SnSi2O6 (space group C222); PBE (remark: doubtful); direction-averaged hole mass m<sub>h</sub> (harmonic mean) 2.027 m₀
CdCaF<sub>4</sub> (space group P4/mmm, No. 123), +1.6% biaxial strain in the (100) plane; PBEsol; m<sub>e</sub>* 0.50 m₀